Relaxed structures from a DFT study of the aqueous cleavage of the Sc-N bond of Sc(OH)F(H2O)-NHSc(OH)2(H2O) (a cluster model of ScN) by HCl; 3 further explicit waters, its parts already together

They can include metastable forms and fragments. Learned potentials proposed many of the starting structures.

The reactants' complex (1 Cl, 1 F, 15 H, 1 N, 8 O and 2 Sc atoms, singlet), relaxed in B3LYP-D4 in a continuum of water:
28
pbc="F F F"
O 3.791 0.691 0.642
Sc 1.928 0.506 0.103
O 1.176 0.242 -1.731
O 1.99 -1.676 0.347
N 0.312 0.596 1.599
Sc -1.611 1.004 0.701
O -0.943 2.84 0.222
O -2.199 -1.107 1.081
F -3.136 1.483 1.772
Cl -0.501 -3.43 -0.014
O 1.581 2.653 -0.108
O -1.417 0.342 -1.322
O -2.354 -2.045 -2.135
H 4.597 0.286 0.294
H 1.409 -0.521 -2.279
H 1.18 -2.238 0.216
H 2.457 -2.046 1.112
H 0.287 -0.267 2.151
H -1.441 3.501 -0.278
H -2.539 -1.353 1.955
H -1.641 -1.869 0.772
H 0.54 1.345 2.261
H 2.059 3.256 0.481
H 0.579 2.859 -0.005
H -1.813 -0.518 -1.631
H -0.436 0.305 -1.578
H -1.761 -2.603 -1.579
H -2.094 -2.236 -3.05

The products' complex (1 Cl, 1 F, 15 H, 1 N, 8 O and 2 Sc atoms, singlet), relaxed in B3LYP-D4 in a continuum of water:
28
pbc="F F F"
O 2.483 2.39 -1.461
Sc 1.222 1.187 -0.621
O -0.498 1.725 -1.825
O 0.633 -0.806 -1.138
N 2.877 0.036 0.484
Sc -2.643 -0.594 0.254
O -1.424 0.267 1.836
O -2.63 1.276 -0.54
F -4.539 -0.806 0.498
Cl -2.087 -2.776 1.523
O 0.448 1.865 1.074
O -1.904 -1.316 -1.46
O 1.023 -2.548 0.879
H 3.128 2.294 -2.174
H -0.513 2.618 -2.203
H 0.85 -1.5 -0.46
H -0.34 -0.984 -1.365
H 3.399 0.648 1.116
H -1.047 -0.347 2.484
H -2.827 2.033 0.032
H -1.402 1.583 -1.33
H 2.505 -0.733 1.05
H 0.928 2.328 1.774
H -0.684 0.928 1.587
H 1.374 -3.425 0.66
H -1.983 -2.261 -1.652
H 3.566 -0.378 -0.151
H 0.084 -2.704 1.128

An intermediate (1 Cl, 1 F, 15 H, 1 N, 8 O and 2 Sc atoms, singlet), relaxed in B3LYP-D4 in a continuum of water:
28
pbc="F F F"
O -1.353 -1.825 3.232
Sc -0.776 -0.615 1.771
O 0.008 1.239 2.027
O 1.303 -1.387 2.181
N -0.454 -1.338 -0.286
Sc -0.035 0.18 -1.779
O -2.024 0.889 -1.204
O 0.031 1.94 -3.179
F 1.859 -0.306 -1.925
Cl -0.789 -1.087 -3.752
O -2.582 0.133 1.166
O 0.656 1.755 -0.403
O 3.116 -0.51 0.426
H -2.285 -1.943 3.461
H 0.76 1.378 2.619
H 1.399 -2.346 2.278
H 2.008 -1.1 1.533
H 0.284 -2.046 -0.321
H -2.334 0.631 -0.252
H -0.436 1.932 -4.03
H -0.055 2.841 -2.827
H -1.311 -1.823 -0.573
H -3.376 -0.419 1.172
H -2.247 1.822 -1.34
H 1.607 1.941 -0.441
H 0.434 1.61 0.59
H 3.891 -1.082 0.325
H 2.705 -0.463 -0.47

An intermediate (1 Cl, 1 F, 15 H, 1 N, 8 O and 2 Sc atoms, singlet), relaxed in B3LYP-D4 in a continuum of water:
28
pbc="F F F"
O 2.394 2.106 0.025
Sc 0.701 1.276 -0.555
O -0.973 0.617 -1.83
O 0.402 3.086 -1.929
N 0.85 -0.695 0.41
Sc -0.904 -1.958 0.84
O 1.861 0.413 -2.34
O -2.096 -1.346 -0.687
F -0.179 -3.498 -0.11
Cl -2.76 -3.14 2.107
O -1.445 -0.173 2.082
O 0.286 -2.589 2.715
O -0.572 1.925 0.876
H 3.135 2.408 -0.516
H -0.848 0.438 -2.773
H 0.769 3.935 -1.634
H -0.498 3.28 -2.234
H 1.521 -1.269 -0.11
H 2.796 0.196 -2.198
H -3.02 -1.121 -0.508
H -1.472 -0.193 -1.425
H 1.311 -0.508 1.307
H -1.152 0.709 1.659
H -2.373 -0.074 2.339
H -0.1 -3.319 3.224
H 1.224 -2.813 2.602
H -0.341 2.657 1.464
H 1.482 -0.352 -2.8

The products' complex (1 Cl, 1 F, 15 H, 1 N, 8 O and 2 Sc atoms, singlet), relaxed in B3LYP-D4 in a continuum of water:
28
pbc="F F F"
O 3.038 2.243 -1.488
Sc 1.779 0.941 -0.72
O 0.023 2.129 -1.239
O 1.004 -0.567 -1.801
N 3.554 -0.419 -0.139
Sc -2.59 -0.463 0.269
O -1.21 0.43 1.699
O -2.201 0.9 -1.153
F -3.987 0.465 1.25
Cl -4.116 -1.866 -1.111
O 1.235 0.968 1.225
O -0.824 -1.626 -0.331
O -2.695 -2.17 1.797
H 3.994 2.302 -1.364
H -0.094 2.999 -0.829
H 1.525 -1.21 -2.302
H -0.091 -1.243 -0.932
H 4.215 0.042 0.493
H -0.216 0.639 1.525
H -2.6 0.854 -2.033
H -0.894 1.657 -1.211
H 3.25 -1.275 0.333
H 1.818 0.702 1.949
H -1.556 1.144 2.254
H -3.478 -2.743 1.771
H -0.389 -2.202 0.315
H 4.095 -0.715 -0.956
H -2.587 -1.916 2.728

The reactants' complex (1 Cl, 1 F, 15 H, 1 N, 8 O and 2 Sc atoms, singlet), relaxed in B3LYP-D4 in a continuum of water:
28
pbc="F F F"
O 3.933 -0.499 0.43
Sc 2.094 -0.274 -0.171
O 1.403 -0.206 -2.055
O 1.627 -2.43 -0.194
N 0.536 -0.026 1.325
Sc -1.362 0.783 0.545
O -0.383 2.386 -0.18
O -2.348 -1.169 1.143
F -2.116 1.518 2.169
Cl -1.262 -3.393 -0.713
O 2.13 1.92 -0.204
O -1.129 -0.312 -1.384
O -3.339 1.3 -0.432
H 4.772 -0.543 -0.047
H 1.618 0.538 -2.635
H 0.7 -2.75 -0.36
H 1.975 -2.982 0.525
H 0.357 -0.906 1.818
H -0.72 3.291 -0.134
H -2.341 -1.395 2.086
H -2.044 -1.98 0.662
H 0.858 0.629 2.046
H 2.583 2.366 0.529
H 1.154 2.24 -0.192
H -0.191 -0.231 -1.752
H -1.275 -1.284 -1.325
H -3.38 1.354 -1.4
H -3.85 2.055 -0.1
